α-cristobalite SiO2(101) with 4.9 single silanols per nm², Hf atom (in C10H26HfN3; bonded to 3 N, and to 2 O of the surface) of the adsorbed product of the step O-Hf(NEt2)3* → O-Hf(NHEt)(NEt2)2* + CH2=CH2 (earlier: Hf(NEt2)4 binds at O-H and loses NEt2 as HNEt2), coverage 0.61 per nm² by r2SCAN+rVV10 (remark: the product may have lower forms) -> smallest bonded Hf–N distance 2.02 angstrom, largest bonded Hf–N distance 2.11 angstrom, min. Hf-O bond length (to surface) 1.98 angstrom, longest Hf–O(surf) bond length 2.49 angstrom, perpendicular height above the outermost heavy atom of the adsorbate-free substrate 1.4 angstrom
CpH adsorbed on Mo/Si-terminated tetragonal MoSi2(110) by rev-vdW-DF2 (remark: this method missed its lab check on binding energies) -> harmonic free energy of adsorption at 10 Pa and 200 °C -0.37 eV, harmonic free energy of adsorption at 10 Pa and 300 °C -0.08 eV, harmonic free energy of adsorption at 10 Pa and 400 °C 0.21 eV
tetragonal Hf0.5Zr0.5O2 in P42/nmc with V at 12.5% of the cation sites and cation vacancies at 3.12% of the cation sites for charge neutrality, relaxed lattice parameters and positions (zero stress), one Zr14Hf13V4O64 SQS, no configurational averaging by DFT-PBEsol (remark: the same calculation in r2SCAN+rVV10 missed its lab check; the tetragonal cell is distorted, and is tetragonal only on average) -> tr(ε^S)/3 (static, relative) 31.1, lowest principal clamped static permittivity ε^S 22.4, intermediate principal static dielectric constant (strain-clamped) 32.2, largest eigenvalue of the static dielectric tensor at fixed strain 38.6
amorphous indium zinc oxide (2:1 In:Zn) with one O replaced by N, fourfold oxygen site, In–O bonds of 2.07, 2.15, 2.23 and 2.52 Å before substitution, ε_F at the CBM, ½N2 and ½O2 as references by DD-PBE0 (remark: a learned potential made the glass; not checked against measurements, and a related check on crystals missed; a single hole may be bound too weakly; one site in one model) -> formation energy in charge state 0 4.65 eV